Computed values

crystal & space group & system & method & remark & surface energy per unit area [J m⁻²] \\
\hline
(121) Cs₂TiW₂TeO₁₂ surface & C2/m & - & r²SCAN & perhaps lowered by a distortion & 0.80 \\
half-Heusler HfCoSb & F-43m & (331) surface, no spin & r2SCAN+rVV10 & may be polar & 2.33 \\